layered hexagonal GaN alloyed with In (16.7% of the cation sublattice), flat layers imposed, epitaxially strained to the (0001) plane of the wurtzite phase at -1% biaxial strain, single Ga$_{40}$In$_{8}$N$_{48}$ SQS
functional: r2SCAN+rVV10
effective coordination number of gallium: 3.1
average first-shell bond length of Ga: 1.837 Å
effective coordination number of indium: 3.5
average first-shell bond length of In: 2.056 Å
effective coordination number of nitrogen: 3.0
average first-shell bond length of N: 1.854 Å

layered hexagonal (held flat) GaN with Gd on 33.3% of the cation sites, clamped to the wurtzite phase's (0001) plane at +1% biaxial strain, one quasi-random Ga32Gd16N48 cell
functional: r2SCAN+rVV10
effective coordination number of gallium: 3.3
average first-shell bond length of Ga: 1.912 Å
effective coordination number of gadolinium: 4.2
average first-shell bond length of Gd: 2.251 Å
effective coordination number of nitrogen: 2.8
average first-shell bond length of N: 1.955 Å